{"formula": "Nd4Mg3Co2", "sg": "P2/m, monoclinic", "case": "compare: elements", "xc": "LDA", "remark": "4f levels left out", "volume in the local-density approximation [Å3/atom]": 23.46, "energy of formation ΔEf (DFT-LDA) [eV per atom]": -0.108}